[r2SCAN meta-GGA] TiRu3 [Pm-3m] (remark: without LO-TO splitting): highest optical phonon frequency at Γ = 233 cm⁻¹
[CHGNet 0.3.0 (machine-learned potential)] AlVO4 [F-43m], ε_biax = +2% in the (001) plane (remark: without LO-TO splitting): highest optical phonon frequency at Γ = 962 cm⁻¹
[HSE06 hybrid DFT] YPtAuAg [I-4m2] (remark: without LO-TO splitting): highest optical phonon frequency at Γ = 188 cm⁻¹
[r2SCAN meta-GGA] Ga2AlBP4 [Amm2] (remark: without LO-TO splitting): highest optical phonon frequency at Γ = 611 cm⁻¹
[MACE-MPA-0 (machine-learned potential)] Cd2HgMg2S5 [R3m] (remark: without LO-TO splitting): highest optical phonon frequency at Γ = 360 cm⁻¹
[HSE06 hybrid DFT] TaMo4 [I4/m], ε_biax = +3.6% in the (001) plane (remark: without LO-TO splitting): highest optical phonon frequency at Γ = 241 cm⁻¹
[HSE06 hybrid DFT] ordered Ta0.75Nb0.25CoGe [P-43m], +1% [110] uniaxial strain, lateral dimensions fixed (remark: without LO-TO splitting): highest optical phonon frequency at Γ = 321 cm⁻¹
[DFT (PBEsol)] AgSnF6 [P-1] (remark: without LO-TO splitting): highest optical phonon frequency at Γ = 580 cm⁻¹